Calculated properties

## N dangling bond (backed by three Ga) with added H near the interface of SiO2 on the polar faces of Al0.25Ga0.75N, SiO2/Al0.25Ga0.75N interface 2, nitrogen-polar (000-1) orientation of the Al0.25Ga0.75N, 1.1 Å into the Al0.25Ga0.75N
r2SCAN results
remark: one site in one model; shallow levels aren't counted; a lower structure may be missing
charge state stable throughout the band gap of Al0.25Ga0.75N: 0.00 e

## Ga dangling bond (backed by three N) with added F near the interface of Al2O3 on Al0.25Ga0.75N(0001), Al2O3/Al0.25Ga0.75N interface 1, gallium-polar (0001) orientation of the Al0.25Ga0.75N, 0.8 Å into the Al0.25Ga0.75N
HSE06 results
remark: one site in one model; shallow levels aren't counted; a lower structure may be missing; the passivant also bonds to other atoms
charge state stable throughout the band gap of Al0.25Ga0.75N: 0.00 e